Q: What does RPBE give for BaB₂S₄ [Cc] (-1.2% equibiaxial strain in (100))?
A: The hole mass (harmonic mean over directions) is 1.391 m_e.

Task: estimate the GGA-PBE result for GeSc₄Te₇ [P-3m1].
Answer: hole mass (harmonic mean over directions) 0.388 m_e

Q: What does GGA-PBE give for Mg5ZnO6 [P-3m1]?
A: The hole mass (harmonic mean over directions) is 1.682 m_e.

Q: What does BLYP give for CuAlC₂O₆ [R-3] (remark: doubtful)?
A: The hole mass (harmonic mean over directions) is 7.090 m_e.

Q: What does GGA-PBE give for Li₂SrGeS₄ [I-42m] (-0.8% equibiaxial strain in (001))?
A: The hole mass (harmonic mean over directions) is 0.770 m_e.

Task: estimate the BLYP result for SnTi₃S₈ [P-4] (lattice parameters set to SnTi₃Se₈ values) (remark: doubtful: it relaxed to a cell whose proportions differ from the given one's by over 8%).
Answer: hole mass (harmonic mean over directions) 2.512 m_e

Task: estimate the revPBE result for InYAl2N4 [P3m1].
Answer: hole mass (harmonic mean over directions) 0.678 m_e

Task: estimate the GGA-PBEsol result for LaYAl₂O₆ [R32] (uniaxial strain ε = +3.6% along [11-20]) (remark: doubtful: the cells may differ in a second way, such as a distortion that only some of them made, so their differences needn't come from the stated change).
Answer: hole mass (harmonic mean over directions) 1.047 m_e and energy relative to the unstrained cell 11.16 meV/atom

Task: estimate the r²SCAN result for Ga₄Al₂P₅As [Cm].
Answer: hole mass (harmonic mean over directions) 0.323 m_e

Task: estimate the GGA-PBEsol result for sinoite (Si₂N₂O) (pressure: 5 GPa) (remark: doubtful).
Answer: hole mass (harmonic mean over directions) 3.485 m_e

Task: estimate the GGA-PBEsol result for Cd₂MnTe₃ [Cm] (remark: doubtful).
Answer: hole mass (harmonic mean over directions) 0.307 m_e

Task: estimate the LDA result for ZrGeO4 [I-4m2] (remark: doubtful).
Answer: hole mass (harmonic mean over directions) 5.123 m_e